Calculations on In4GaN4Sb (space group R3m) with PBEsol yield a theoretical band-gap energy of 0.00 eV. Calculations on Y3SbAsSe (space group C2, #5) with PBEsol yield a N(E) within ~0.4 eV of EF of 0.299 states/eV per atom, a highest Gamma-point phonon wavenumber of the calculated cell of 221.6 cm^-1 and a ΔE_mix vs. Immm Y3Sb2Se and Immm Y3As2Se of 15.62 meV per atom.